Relaxed structures from a DFT study of the reaction N-H* + ZrCp(NMe2)3 → N-Zr(NMe2)3* + CpH (first ligand exchange) on β-Si3N4(0001) with 6.0 NH2 and 6.0 NH per nm²

They can include metastable forms, forms that only their symmetry keeps from distorting, and reference structures, such as a clean host or a free molecule. Many lattices were held, and may come from another functional. Learned potentials proposed many of the starting structures, and made any amorphous part.

A slab (11 C, 68 H, 72 N, 45 Si and 1 Zr atoms), relaxed in r2SCAN+rVV10 with the first 60 atoms held:
197
Lattice="13.1581 0 0 -6.5791 11.3953 0 0 0 30" pbc="T T F"
H 10.907 0.976 6
H 6.859 1.361 6
H 1.971 1.461 6
H 4.328 4.775 6
H 0.28 5.159 6
H 8.55 5.26 6
H -2.251 8.573 6
H 6.859 8.958 6
H 1.971 9.058 6
H 4.546 1.866 6.36
H -0.657 2.727 6.36
H 9.269 3.005 6.359
H -2.033 5.664 6.36
H 5.922 6.525 6.36
H 2.689 6.803 6.359
H 4.546 9.463 6.36
H -0.657 10.323 6.36
H -3.89 10.602 6.359
N 8.772 0 7.197
Si 10.487 0.212 7.197
Si 7.731 1.379 7.197
Si 1.52 2.207 7.197
N -0.203 2.392 7.197
N 4.609 2.426 7.197
N 8.752 2.779 7.197
N 2.193 3.798 7.197
Si 3.908 4.011 7.197
Si 1.152 5.177 7.197
Si 8.099 6.006 7.197
N -1.97 6.225 7.197
N 6.376 6.191 7.197
N 2.173 6.577 7.197
N -4.386 7.597 7.197
Si -2.672 7.809 7.197
Si 7.731 8.975 7.197
Si 1.52 9.804 7.197
N -0.203 9.989 7.197
N 4.609 10.023 7.197
N -4.406 10.375 7.197
N 4.386 0 8.649
N 10.985 1.02 8.649
N 1.97 1.372 8.649
N 6.783 1.406 8.649
Si 5.059 1.591 8.649
Si -1.152 2.42 8.649
Si 9.251 3.586 8.649
N -2.193 3.799 8.649
N 4.406 4.818 8.649
N 0.203 5.205 8.649
N 8.549 5.171 8.649
Si -1.52 5.389 8.649
Si 5.427 6.218 8.649
Si 2.672 7.384 8.649
N 4.386 7.597 8.649
N -2.173 8.617 8.649
N 1.97 8.969 8.649
N 6.782 9.003 8.649
Si 5.059 9.188 8.649
Si -1.152 10.017 8.649
Si -3.908 11.183 8.649
N 8.772 -0.001 10.127
Si 10.493 0.199 10.099
Si 7.739 1.39 10.1
Si 1.506 2.208 10.102
N -0.218 2.392 10.094
N 4.617 2.413 10.094
N 8.76 2.792 10.093
N 2.193 3.798 10.132
Si 3.914 3.999 10.102
Si 1.159 5.189 10.102
Si 8.085 6.006 10.102
N -1.962 6.211 10.094
N 6.36 6.19 10.095
N 2.182 6.589 10.095
N -4.386 7.597 10.131
Si -2.665 7.797 10.101
Si 7.738 8.988 10.102
Si 1.506 9.804 10.1
N -0.219 9.988 10.094
N 4.618 10.009 10.094
N -4.399 10.39 10.095
N 4.387 -0.001 11.648
N 10.991 1.003 11.55
N 1.951 1.376 11.557
N 6.794 1.42 11.551
Si 5.076 1.587 11.555
Si -1.163 2.408 11.555
Si 9.246 3.6 11.555
N -2.193 3.798 11.647
N 4.411 4.802 11.558
N 0.215 5.218 11.557
N 8.531 5.174 11.556
Si -1.505 5.385 11.556
Si 5.417 6.207 11.557
Si 2.668 7.399 11.556
N 4.387 7.597 11.649
N -2.169 8.599 11.556
N 1.952 8.971 11.553
N 6.795 9.018 11.557
Si 5.075 9.185 11.557
Si -1.163 10.004 11.556
Si -3.911 11.198 11.557
N -0.158 2.422 12.938
N 4.558 2.45 12.935
N 8.755 2.721 12.935
N -2.018 6.25 12.938
N 6.422 6.22 12.94
N 2.173 6.525 12.939
N -0.159 10.01 12.94
N 4.563 10.051 12.939
N -4.402 10.322 12.94
Si 10.472 0.229 13.01
Si 7.724 1.359 13.014
Si 1.536 2.21 13.019
Si 3.897 4.024 13.019
Si 1.144 5.163 13.019
Si 8.117 6.007 13.018
Si -2.683 7.822 13.017
Si 7.724 8.96 13.019
Si 1.537 9.804 13.014
N 2.192 3.799 13.183
N -4.387 7.597 13.182
N 2.191 11.391 13.166
H 4.134 1.816 13.615
H 9.522 2.651 13.607
H -0.496 3.106 13.617
H -2.444 5.617 13.617
H 2.928 6.485 13.625
H 6.086 6.904 13.62
H 4.129 9.418 13.613
H -3.642 10.271 13.62
H -0.486 10.71 13.609
N 10.894 1.141 14.413
N 6.723 1.282 14.408
N 2.096 1.376 14.428
N 4.344 4.92 14.43
N 0.14 5.093 14.427
N 8.686 5.164 14.414
N -2.237 8.725 14.424
N 6.717 8.893 14.424
N 2.111 8.984 14.423
H 11.879 1.342 14.53
H 6.028 2.002 14.544
H 8.402 4.197 14.507
H -1.253 8.934 14.529
H 6.04 9.636 14.536
H 1.785 0.421 14.553
H 5.326 5.134 14.551
H -0.529 5.842 14.552
H 1.785 8.042 14.59
H 10.493 0.766 15.269
H 7.154 0.983 15.277
H 2.014 1.908 15.285
H 3.925 4.587 15.288
H 0.641 4.898 15.285
H 8.606 5.662 15.291
H -2.638 8.381 15.287
H 7.21 8.703 15.287
H 2.079 9.547 15.264
H -0.214 9.947 16.324
H 5.116 0.603 16.401
H 10.204 3.058 16.385
H 7.542 3.247 16.502
H 4.271 9.477 16.495
H 5.786 11.346 16.459
H 11.902 1.496 17.182
C 11.879 0.416 17.332
C 5.623 0.917 17.326
H 5.741 2.001 17.29
C 9.612 3.066 17.293
C 0.123 10.21 17.339
C 8.205 3.168 17.354
N 6.903 0.248 17.48
H 1.043 9.651 17.54
C 3.97 9.866 17.481
N 3.945 11.322 17.508
H 2.991 9.44 17.721
H -0.637 9.839 18.047
H 12.507 0.176 18.208
H 4.946 0.674 18.163
Zr 8.767 0.816 18.231
H 4.678 9.465 18.225
C 10.095 2.94 18.62
C 7.815 3.106 18.715
H 11.129 2.831 18.916
H 6.802 3.142 19.094
C 8.986 2.97 19.5
N 2.065 11.189 20.026
H -0.029 11.262 20.155
H 4.143 11.005 20.265
H 9.025 2.893 20.578
C 3.222 10.9 20.846
C 0.84 11.054 20.785
H 3.186 9.872 21.24
H 0.73 10.035 21.189
H 7.388 0.348 21.647
H 9.871 0.179 21.718

A slab (11 C, 68 H, 72 N, 45 Si and 1 Zr atoms), relaxed in r2SCAN+rVV10 with the first 60 atoms held:
197
Lattice="13.1581 0 0 -6.5791 11.3953 0 0 0 30" pbc="T T F"
H 10.907 0.976 6
H 6.859 1.361 6
H 1.971 1.461 6
H 4.328 4.775 6
H 0.28 5.159 6
H 8.55 5.26 6
H -2.251 8.573 6
H 6.859 8.958 6
H 1.971 9.058 6
H 4.546 1.866 6.36
H -0.657 2.727 6.36
H 9.269 3.005 6.359
H -2.033 5.664 6.36
H 5.922 6.525 6.36
H 2.689 6.803 6.359
H 4.546 9.463 6.36
H -0.657 10.323 6.36
H -3.89 10.602 6.359
N 8.772 0 7.197
Si 10.487 0.212 7.197
Si 7.731 1.379 7.197
Si 1.52 2.207 7.197
N -0.203 2.392 7.197
N 4.609 2.426 7.197
N 8.752 2.779 7.197
N 2.193 3.798 7.197
Si 3.908 4.011 7.197
Si 1.152 5.177 7.197
Si 8.099 6.006 7.197
N -1.97 6.225 7.197
N 6.376 6.191 7.197
N 2.173 6.577 7.197
N -4.386 7.597 7.197
Si -2.672 7.809 7.197
Si 7.731 8.975 7.197
Si 1.52 9.804 7.197
N -0.203 9.989 7.197
N 4.609 10.023 7.197
N -4.406 10.375 7.197
N 4.386 0 8.649
N 10.985 1.02 8.649
N 1.97 1.372 8.649
N 6.783 1.406 8.649
Si 5.059 1.591 8.649
Si -1.152 2.42 8.649
Si 9.251 3.586 8.649
N -2.193 3.799 8.649
N 4.406 4.818 8.649
N 0.203 5.205 8.649
N 8.549 5.171 8.649
Si -1.52 5.389 8.649
Si 5.427 6.218 8.649
Si 2.672 7.384 8.649
N 4.386 7.597 8.649
N -2.173 8.617 8.649
N 1.97 8.969 8.649
N 6.782 9.003 8.649
Si 5.059 9.188 8.649
Si -1.152 10.017 8.649
Si -3.908 11.183 8.649
Si 10.493 0.2 10.1
Si 7.738 1.389 10.101
Si 1.507 2.208 10.101
N -0.218 2.392 10.092
N 4.617 2.413 10.093
N 8.759 2.792 10.093
N 2.193 3.799 10.13
Si 3.914 3.998 10.101
Si 1.159 5.19 10.101
Si 8.085 6.007 10.101
N -1.962 6.212 10.094
N 6.36 6.191 10.095
N 2.181 6.592 10.096
N -4.386 7.598 10.131
Si -2.664 7.798 10.102
Si 7.738 8.988 10.101
Si 1.506 9.803 10.102
N -0.219 9.988 10.095
N 4.617 10.009 10.095
N -4.399 10.389 10.094
N 2.193 11.394 10.131
N 10.99 1.005 11.55
N 1.954 1.375 11.554
N 6.795 1.418 11.554
Si 5.075 1.585 11.553
Si -1.162 2.409 11.552
Si 9.246 3.602 11.554
N -2.193 3.798 11.647
N 4.411 4.801 11.554
N 0.215 5.219 11.554
N 8.533 5.176 11.554
Si -1.505 5.385 11.555
Si 5.415 6.207 11.557
Si 2.665 7.4 11.559
N -2.165 8.599 11.557
N 1.951 8.974 11.559
N 6.794 9.017 11.556
Si 5.074 9.187 11.559
Si -1.16 10.005 11.558
Si -3.912 11.197 11.556
N -2.192 11.393 11.648
N 4.385 7.599 11.655
N -0.153 2.42 12.93
N 4.561 2.45 12.933
N 8.75 2.73 12.936
N -2.017 6.25 12.938
N 6.425 6.22 12.934
N 2.174 6.518 12.942
N -0.155 10.019 12.942
N 4.564 10.059 12.941
N -4.406 10.322 12.939
Si 10.476 0.239 13.015
Si 7.72 1.368 13.019
Si 1.54 2.208 13.016
Si 3.9 4.022 13.018
Si 1.142 5.154 13.015
Si 8.118 6.007 13.017
Si -2.68 7.823 13.017
Si 7.725 8.958 13.017
Si 1.54 9.813 13.022
N 8.773 0.007 13.187
N 2.194 3.797 13.179
N -4.385 7.596 13.181
H 4.145 1.817 13.618
H 9.513 2.678 13.614
H -0.493 3.104 13.607
H -2.445 5.616 13.616
H 2.956 6.434 13.596
H 6.084 6.894 13.621
H 4.123 9.425 13.609
H -3.648 10.276 13.621
H -0.493 10.706 13.619
N 10.917 1.169 14.401
N 6.713 1.3 14.421
N 2.1 1.379 14.424
N 4.343 4.928 14.41
N 0.133 5.069 14.415
N 8.68 5.175 14.425
N -2.24 8.727 14.424
N 6.717 8.889 14.425
N 2.121 8.96 14.403
H 11.899 1.374 14.533
H 6.041 2.045 14.548
H 1.862 7.986 14.476
H -1.26 8.946 14.544
H 6.056 9.648 14.536
H 1.784 0.43 14.572
H 8.367 4.222 14.552
H 5.317 5.144 14.566
H -0.55 5.795 14.576
H 10.475 0.892 15.266
H 7.196 1.084 15.283
H 2.074 1.922 15.277
H 3.856 4.722 15.272
H 0.585 4.759 15.264
H 8.6 5.709 15.28
H -2.652 8.387 15.283
H 7.227 8.718 15.283
H 2.118 9.431 15.299
H 4.129 7.564 15.981
H 1.682 6.481 16.076
H 4.468 10.25 16.071
H 2.197 11.322 16.18
H 0.209 8.281 16.505
C 3.712 7.022 16.82
C 2.419 6.451 16.869
H -1.086 9.263 17.192
C 4.415 10.245 17.173
C 2.219 11.171 17.276
H -1.093 7.502 17.429
C -0.439 8.391 17.382
H 5.079 9.454 17.533
H 4.825 11.207 17.523
N 3.06 10.049 17.648
H 1.191 11.015 17.615
H 9.166 0.717 17.717
C 4.353 6.748 18.049
C 2.26 5.823 18.13
H 5.353 7.053 18.332
H 1.373 5.306 18.475
Zr 2.385 8.349 18.614
N 0.335 8.571 18.593
C 3.455 6.011 18.862
H -1.142 9.709 19.589
C -0.526 8.807 19.734
H 3.653 5.655 19.864
H -1.222 7.968 19.904
H 3.894 10.531 20.318
N 2.847 8.737 20.583
H 0.068 8.95 20.639
C 3.654 9.817 21.109
H 1.88 6.975 21.215
H 4.601 9.449 21.541
C 2.512 7.778 21.614
H 3.126 10.358 21.91
H 3.407 7.311 22.06
H 1.949 8.253 22.434

A slab (11 C, 68 H, 72 N, 45 Si and 1 Zr atoms), relaxed in r2SCAN+rVV10 with the first 60 atoms held:
197
Lattice="13.1581 0 0 -6.5791 11.3953 0 0 0 30" pbc="T T F"
H 10.907 0.976 6
H 6.859 1.361 6
H 1.971 1.461 6
H 4.328 4.775 6
H 0.28 5.159 6
H 8.55 5.26 6
H -2.251 8.573 6
H 6.859 8.958 6
H 1.971 9.058 6
H 4.546 1.866 6.36
H -0.657 2.727 6.36
H 9.269 3.005 6.359
H -2.033 5.664 6.36
H 5.922 6.525 6.36
H 2.689 6.803 6.359
H 4.546 9.463 6.36
H -0.657 10.323 6.36
H -3.89 10.602 6.359
N 8.772 0 7.197
Si 10.487 0.212 7.197
Si 7.731 1.379 7.197
Si 1.52 2.207 7.197
N -0.203 2.392 7.197
N 4.609 2.426 7.197
N 8.752 2.779 7.197
N 2.193 3.798 7.197
Si 3.908 4.011 7.197
Si 1.152 5.177 7.197
Si 8.099 6.006 7.197
N -1.97 6.225 7.197
N 6.376 6.191 7.197
N 2.173 6.577 7.197
N -4.386 7.597 7.197
Si -2.672 7.809 7.197
Si 7.731 8.975 7.197
Si 1.52 9.804 7.197
N -0.203 9.989 7.197
N 4.609 10.023 7.197
N -4.406 10.375 7.197
N 4.386 0 8.649
N 10.985 1.02 8.649
N 1.97 1.372 8.649
N 6.783 1.406 8.649
Si 5.059 1.591 8.649
Si -1.152 2.42 8.649
Si 9.251 3.586 8.649
N -2.193 3.799 8.649
N 4.406 4.818 8.649
N 0.203 5.205 8.649
N 8.549 5.171 8.649
Si -1.52 5.389 8.649
Si 5.427 6.218 8.649
Si 2.672 7.384 8.649
N 4.386 7.597 8.649
N -2.173 8.617 8.649
N 1.97 8.969 8.649
N 6.782 9.003 8.649
Si 5.059 9.188 8.649
Si -1.152 10.017 8.649
Si -3.908 11.183 8.649
N 8.772 -0.001 10.13
Si 10.494 0.2 10.102
Si 7.739 1.39 10.1
Si 1.505 2.207 10.102
N -0.219 2.391 10.095
N 4.617 2.414 10.093
N 8.76 2.792 10.094
N 2.193 3.798 10.131
Si 3.913 3.999 10.101
Si 1.159 5.189 10.102
Si 8.086 6.006 10.101
N -1.961 6.211 10.095
N 6.36 6.189 10.094
N 2.181 6.59 10.093
N -4.385 7.597 10.13
Si -2.664 7.797 10.102
Si 7.739 8.987 10.101
Si 1.505 9.804 10.1
N -0.219 9.99 10.093
N 4.619 10.01 10.094
N -4.399 10.389 10.094
N 4.386 0.001 11.645
N 10.992 1.001 11.558
N 1.95 1.375 11.556
N 6.794 1.421 11.553
Si 5.074 1.587 11.554
Si -1.163 2.407 11.558
Si 9.248 3.601 11.556
N -2.192 3.798 11.648
N 4.412 4.799 11.556
N 0.216 5.217 11.557
N 8.532 5.173 11.555
Si -1.504 5.385 11.556
Si 5.417 6.205 11.556
Si 2.667 7.4 11.554
N 4.387 7.596 11.647
N -2.165 8.598 11.556
N 1.949 8.971 11.552
N 6.796 9.017 11.555
Si 5.077 9.183 11.555
Si -1.164 10.006 11.554
Si -3.912 11.199 11.555
N -0.161 2.415 12.943
N 4.56 2.448 12.937
N 8.758 2.723 12.938
N -2.016 6.249 12.939
N 6.423 6.219 12.938
N 2.181 6.516 12.934
N -0.158 10.024 12.935
N 4.562 10.044 12.937
N -4.4 10.321 12.936
Si 10.478 0.222 13.019
Si 7.726 1.362 13.011
Si 1.535 2.206 13.021
Si 3.897 4.022 13.017
Si 1.146 5.159 13.019
Si 8.117 6.007 13.017
Si -2.679 7.823 13.02
Si 7.729 8.96 13.015
Si 1.536 9.807 13.014
N 8.773 -0.001 13.176
N 2.192 3.795 13.183
N -4.384 7.595 13.179
H 4.13 1.814 13.613
H 9.515 2.673 13.621
H -0.501 3.093 13.626
H -2.441 5.615 13.618
H 2.946 6.461 13.608
H 6.089 6.906 13.616
H 4.123 9.41 13.608
H -3.637 10.268 13.615
H -0.492 10.712 13.612
N 10.91 1.107 14.442
N 6.727 1.3 14.423
N 2.104 1.374 14.424
N 4.341 4.927 14.423
N 0.147 5.097 14.428
N 8.678 5.176 14.426
N -2.237 8.731 14.419
N 6.726 8.894 14.42
N 2.102 8.961 14.399
H 6.051 2.048 14.521
H 5.323 5.138 14.543
H 1.817 7.998 14.516
H -1.26 8.963 14.534
H 6.051 9.638 14.537
H 1.802 0.417 14.555
H 11.893 1.306 14.581
H 8.366 4.224 14.561
H -0.536 5.832 14.554
H 10.487 0.731 15.283
H 7.279 1.2 15.266
H 2.045 1.905 15.283
H 3.926 4.592 15.283
H 0.635 4.881 15.287
H 8.613 5.716 15.279
H -2.645 8.424 15.292
H 7.219 8.699 15.282
H 2.105 9.461 15.279
H 4.346 8.226 15.73
H -0.14 10.648 16.163
H 2.691 6.58 16.304
H 0.162 7.992 16.405
H 9.132 1.893 16.711
C 4.389 8.575 16.771
H 4.587 9.652 16.751
C -0.184 10.084 17.087
H 5.253 8.079 17.247
C -0.041 8.683 17.213
H 7.558 1.286 17.272
C 2.842 6.873 17.358
N 3.158 8.28 17.48
H 11.214 0.762 17.583
C 8.599 1.434 17.561
H 3.663 6.247 17.748
H 1.94 6.616 17.92
N 9.201 0.187 17.97
C 10.573 0.407 18.407
H 8.615 2.176 18.379
C -0.423 10.616 18.38
Zr 1.986 9.669 18.459
H 6.003 0.264 18.62
C -0.174 8.353 18.583
H 4.441 10.879 18.796
H -0.106 7.362 19.014
H 10.627 1.158 19.213
C -0.417 9.549 19.304
H 3.698 7.636 20.203
N 2.662 9.446 20.404
H -0.555 9.627 20.373
C 3.38 8.333 20.982
H 1.712 11.238 20.959
C 2.244 10.393 21.413
H 4.282 8.672 21.52
H 2.766 7.776 21.712
H 3.106 10.808 21.961
H 1.572 9.94 22.164

A slab (11 C, 68 H, 72 N, 45 Si and 1 Zr atoms), relaxed in r2SCAN+rVV10 with the first 60 atoms held:
197
Lattice="13.1581 0 0 -6.5791 11.3953 0 0 0 30" pbc="T T F"
H 10.907 0.976 6
H 6.859 1.361 6
H 1.971 1.461 6
H 4.328 4.775 6
H 0.28 5.159 6
H 8.55 5.26 6
H -2.251 8.573 6
H 6.859 8.958 6
H 1.971 9.058 6
H 4.546 1.866 6.36
H -0.657 2.727 6.36
H 9.269 3.005 6.359
H -2.033 5.664 6.36
H 5.922 6.525 6.36
H 2.689 6.803 6.359
H 4.546 9.463 6.36
H -0.657 10.323 6.36
H -3.89 10.602 6.359
N 8.772 0 7.197
Si 10.487 0.212 7.197
Si 7.731 1.379 7.197
Si 1.52 2.207 7.197
N -0.203 2.392 7.197
N 4.609 2.426 7.197
N 8.752 2.779 7.197
N 2.193 3.798 7.197
Si 3.908 4.011 7.197
Si 1.152 5.177 7.197
Si 8.099 6.006 7.197
N -1.97 6.225 7.197
N 6.376 6.191 7.197
N 2.173 6.577 7.197
N -4.386 7.597 7.197
Si -2.672 7.809 7.197
Si 7.731 8.975 7.197
Si 1.52 9.804 7.197
N -0.203 9.989 7.197
N 4.609 10.023 7.197
N -4.406 10.375 7.197
N 4.386 0 8.649
N 10.985 1.02 8.649
N 1.97 1.372 8.649
N 6.783 1.406 8.649
Si 5.059 1.591 8.649
Si -1.152 2.42 8.649
Si 9.251 3.586 8.649
N -2.193 3.799 8.649
N 4.406 4.818 8.649
N 0.203 5.205 8.649
N 8.549 5.171 8.649
Si -1.52 5.389 8.649
Si 5.427 6.218 8.649
Si 2.672 7.384 8.649
N 4.386 7.597 8.649
N -2.173 8.617 8.649
N 1.97 8.969 8.649
N 6.782 9.003 8.649
Si 5.059 9.188 8.649
Si -1.152 10.017 8.649
Si -3.908 11.183 8.649
N 8.773 -0.001 10.135
Si 10.494 0.2 10.103
Si 7.738 1.389 10.102
Si 1.505 2.208 10.101
N -0.22 2.39 10.094
N 4.619 2.414 10.093
N 8.76 2.791 10.093
N 2.193 3.798 10.132
Si 3.915 3.998 10.101
Si 1.159 5.189 10.102
Si 8.085 6.006 10.101
N -1.961 6.211 10.094
N 6.361 6.19 10.094
N 2.181 6.591 10.093
N -4.385 7.597 10.131
Si -2.664 7.797 10.101
Si 7.739 8.987 10.101
Si 1.505 9.804 10.102
N -0.219 9.99 10.093
N 4.618 10.009 10.095
N -4.399 10.389 10.093
N 4.385 0.001 11.642
N 10.992 0.998 11.559
N 1.95 1.375 11.555
N 6.796 1.42 11.558
Si 5.076 1.586 11.553
Si -1.164 2.406 11.557
Si 9.247 3.6 11.554
N -2.193 3.797 11.645
N 4.414 4.799 11.555
N 0.215 5.218 11.556
N 8.53 5.172 11.555
Si -1.504 5.384 11.555
Si 5.417 6.207 11.555
Si 2.668 7.401 11.553
N 4.387 7.598 11.647
N -2.165 8.599 11.554
N 1.946 8.972 11.558
N 6.796 9.019 11.556
Si 5.076 9.185 11.556
Si -1.164 10.008 11.554
Si -3.912 11.199 11.553
N -0.155 2.426 12.936
N 4.554 2.447 12.933
N 8.763 2.719 12.934
N -2.018 6.248 12.937
N 6.423 6.222 12.936
N 2.19 6.505 12.927
N -0.161 10.032 12.935
N 4.559 10.046 12.94
N -4.398 10.32 12.935
Si 10.478 0.226 13.026
Si 7.724 1.363 13.023
Si 1.538 2.207 13.018
Si 3.898 4.022 13.016
Si 1.147 5.156 13.017
Si 8.117 6.006 13.017
Si -2.681 7.822 13.014
Si 7.729 8.96 13.015
Si 1.53 9.805 13.024
N 2.195 3.795 13.185
N -4.385 7.595 13.179
N 2.194 11.392 13.205
H 4.126 1.813 13.61
H 9.526 2.672 13.611
H -0.492 3.108 13.616
H -2.443 5.616 13.617
H 2.958 6.446 13.598
H 6.088 6.907 13.616
H 4.129 9.409 13.612
H -3.637 10.27 13.615
H -0.498 10.714 13.617
N 10.936 1.136 14.417
N 6.713 1.322 14.423
N 2.099 1.371 14.423
N 4.347 4.925 14.421
N 0.147 5.105 14.427
N 8.676 5.169 14.422
H 1.79 7.941 14.437
N -2.239 8.728 14.417
N 2.066 8.913 14.391
N 6.727 8.896 14.42
H 1.793 0.416 14.549
H 11.911 1.366 14.544
H 6.027 2.064 14.489
H 8.373 4.212 14.544
H 5.33 5.134 14.54
H -0.529 5.85 14.537
H -1.256 8.939 14.534
H 6.055 9.643 14.542
H 10.47 0.929 15.289
H 7.219 1.222 15.295
H 2.03 1.902 15.281
H 3.934 4.59 15.282
H 0.647 4.931 15.29
H 8.596 5.695 15.283
H -2.648 8.385 15.276
H 7.217 8.691 15.281
H 2.087 9.337 15.307
H 4.332 8.243 15.715
H 2.273 11.178 15.969
H 2.714 6.61 16.214
H 0.013 8.715 16.566
H 4.55 9.669 16.748
C 4.366 8.591 16.756
C 2.072 11.38 17.015
H -0.733 7.196 17.068
H -0.155 11.283 17.102
H 5.234 8.103 17.231
C 2.83 6.859 17.281
C -0.569 8.245 17.371
H -1.555 8.74 17.398
N 3.139 8.272 17.459
C 7.368 0.049 17.607
H 3.646 6.225 17.669
H 1.911 6.589 17.809
H 10.688 0.276 17.887
C 9.614 0.252 18.02
N 0.125 8.33 18.637
Zr 1.895 9.383 18.676
C 7.539 0.359 18.979
C 8.925 0.486 19.231
H -0.781 6.616 19.473
H 6.744 0.472 19.704
C -0.607 7.682 19.7
H -1.598 8.14 19.861
H 4.093 7.594 19.999
H 9.38 0.709 20.186
H -0.048 7.739 20.637
N 2.581 8.932 20.563
C 3.693 8.069 20.898
H 4.512 8.627 21.382
H 1.191 10.22 21.484
H 3.387 7.276 21.599
C 2.041 9.577 21.739
H 2.792 10.201 22.253
H 1.679 8.837 22.472

A slab (11 C, 68 H, 72 N, 45 Si and 1 Zr atoms), relaxed in r2SCAN+rVV10 with the first 60 atoms held:
197
Lattice="13.1581 0 0 -6.5791 11.3953 0 0 0 30" pbc="T T F"
H 10.907 0.976 6
H 6.859 1.361 6
H 1.971 1.461 6
H 4.328 4.775 6
H 0.28 5.159 6
H 8.55 5.26 6
H -2.251 8.573 6
H 6.859 8.958 6
H 1.971 9.058 6
H 4.546 1.866 6.36
H -0.657 2.727 6.36
H 9.268 3.005 6.359
H -2.033 5.664 6.36
H 5.922 6.525 6.36
H 2.69 6.803 6.359
H 4.546 9.463 6.36
H -0.657 10.323 6.36
H -3.89 10.602 6.359
N 8.772 0 7.197
Si 10.487 0.212 7.197
Si 7.731 1.378 7.197
Si 1.52 2.207 7.197
N -0.203 2.392 7.197
N 4.609 2.426 7.197
N 8.752 2.779 7.197
N 2.193 3.798 7.197
Si 3.908 4.011 7.197
Si 1.152 5.177 7.197
Si 8.099 6.006 7.197
N -1.97 6.225 7.197
N 6.376 6.19 7.197
N 2.173 6.577 7.197
N -4.386 7.597 7.197
Si -2.672 7.809 7.197
Si 7.731 8.975 7.197
Si 1.52 9.804 7.197
N -0.203 9.989 7.197
N 4.609 10.023 7.197
N -4.406 10.375 7.197
N 4.386 0 8.649
N 10.985 1.02 8.649
N 1.97 1.372 8.649
N 6.782 1.406 8.649
Si 5.059 1.591 8.649
Si -1.152 2.42 8.649
Si 9.251 3.586 8.649
N -2.193 3.798 8.649
N 4.406 4.818 8.649
N 0.203 5.205 8.649
N 8.549 5.171 8.649
Si -1.52 5.39 8.649
Si 5.427 6.218 8.649
Si 2.672 7.384 8.649
N 4.386 7.597 8.649
N -2.173 8.617 8.649
N 1.97 8.969 8.649
N 6.782 9.003 8.649
Si 5.059 9.188 8.649
Si -1.152 10.017 8.649
Si -3.908 11.183 8.649
N 8.772 -0.001 10.133
Si 10.493 0.2 10.103
Si 7.738 1.39 10.102
Si 1.505 2.207 10.101
N -0.219 2.39 10.094
N 4.617 2.414 10.093
N 8.76 2.792 10.094
N 2.192 3.798 10.13
Si 3.913 3.998 10.101
Si 1.159 5.189 10.101
Si 8.085 6.007 10.102
N -1.963 6.212 10.093
N 6.36 6.191 10.095
N 2.181 6.591 10.095
N -4.386 7.598 10.132
Si -2.664 7.798 10.102
Si 7.738 8.987 10.101
Si 1.506 9.803 10.103
N -0.219 9.988 10.095
N 4.616 10.009 10.095
N -4.398 10.388 10.094
N 4.386 0 11.645
N 10.991 1 11.558
N 1.951 1.374 11.554
N 6.795 1.424 11.555
Si 5.075 1.587 11.553
Si -1.163 2.406 11.556
Si 9.248 3.602 11.554
N -2.192 3.797 11.644
N 4.412 4.801 11.555
N 0.214 5.219 11.553
N 8.53 5.174 11.556
Si -1.505 5.384 11.553
Si 5.416 6.207 11.556
Si 2.666 7.398 11.557
N -2.164 8.598 11.558
N 1.948 8.971 11.561
N 6.793 9.018 11.555
Si 5.073 9.184 11.558
Si -1.162 10.007 11.557
Si -3.911 11.198 11.554
N 4.385 7.596 11.65
N -0.157 2.421 12.936
N 4.553 2.447 12.933
N 8.761 2.726 12.937
N -2.024 6.245 12.935
N 6.42 6.219 12.938
N 2.18 6.511 12.939
N -0.159 10.031 12.941
N 4.553 10.046 12.939
N -4.4 10.32 12.936
Si 10.476 0.228 13.023
Si 7.723 1.371 13.018
Si 1.536 2.206 13.017
Si 3.895 4.021 13.013
Si 1.139 5.152 13.016
Si 8.115 6.006 13.018
Si -2.682 7.82 13.018
Si 7.726 8.959 13.014
Si 1.537 9.813 13.022
N 8.77 0.007 13.188
N 2.194 3.795 13.175
N -4.386 7.596 13.18
H 4.121 1.814 13.609
H 9.523 2.671 13.615
H -0.485 3.112 13.614
H -2.457 5.611 13.609
H 2.957 6.434 13.598
H 6.085 6.903 13.619
H 4.128 9.415 13.62
H -3.642 10.272 13.618
H -0.491 10.732 13.607
N 10.928 1.132 14.423
N 6.704 1.323 14.412
N 2.101 1.375 14.424
N 4.34 4.92 14.426
N 0.123 5.063 14.406
N 8.678 5.174 14.424
H 1.814 7.976 14.432
N -2.233 8.72 14.424
N 6.719 8.891 14.415
N 2.089 8.951 14.414
H 11.908 1.358 14.531
H 6.018 2.062 14.492
H 5.326 5.117 14.544
H -0.571 5.792 14.507
H -1.255 8.954 14.53
H 6.045 9.637 14.531
H 1.789 0.422 14.554
H 8.379 4.216 14.55
H 10.525 0.798 15.289
H 7.187 1.17 15.288
H 2.021 1.911 15.279
H 3.931 4.557 15.278
H 0.621 4.921 15.277
H 8.612 5.703 15.283
H -2.637 8.387 15.29
H 7.213 8.703 15.277
H 1.905 9.392 15.31
H 8.699 0.04 16.104
H 2.882 6.619 16.068
H -0.136 10.356 16.084
H 0.338 7.487 16.176
H 4.157 8.687 16.309
C 2.22 6.556 16.923
H 5.467 9.721 16.888
C 0.881 7.013 16.983
H 5.59 7.956 17.056
C 4.89 8.808 17.115
C -0.033 10.253 17.177
C 2.108 11.303 17.201
H -0.619 9.386 17.493
H 3.144 11.227 17.544
H 8.253 0.824 17.635
N 1.351 10.126 17.59
H -0.5 11.148 17.621
C 2.548 6.007 18.188
C 0.382 6.744 18.276
N 4.253 8.914 18.411
H 3.505 5.584 18.465
H -0.61 6.979 18.642
Zr 2.238 8.536 18.581
C 1.413 6.127 19.024
H 5.775 10.099 19.266
H 5.964 8.358 19.535
C 5.217 9.167 19.457
H 1.341 5.802 20.053
H 0.713 10.687 20.303
H 4.719 9.269 20.424
N 1.901 8.981 20.564
C 1.065 10.032 21.103
H 3.037 7.324 21.199
C 2.383 8.103 21.608
H 0.184 9.627 21.63
H 1.617 10.648 21.831
H 1.561 7.602 22.148
H 2.972 8.658 22.356
